Within r2SCAN+rVV10, 2L-HfSe₂ is found to have a normal interface stiffness (Knn) of 58.1 GPa/nm, a shear stiffness per unit area of 17.1 GPa/nm and an interlayer gap measured between outermost atom centers of 3.11 angstrom.